DFT results

We ran HSE06 on YScGa [P4/nmm] and found that its theoretical bandgap is 0.00 eV.

We ran MGGAC on a (10-11) slab of LaC8 [P6/mmm, No. 191] (slab thickness = 6.3 Å) and found that its work function φ is 1.75 eV.

When a (10-10) slab of Rb2CdSnCl6 [R-3, No. 148] (slab thickness = 4.4 Å) is calculated with r2SCAN, the surface energy is 0.12 J/m².

When a (010) slab of SrPt2SnAs [P21/m, No. 11] (slab thickness = 6.7 Å) is calculated with rMS-RPBEl, the work function φ is 3.66 eV.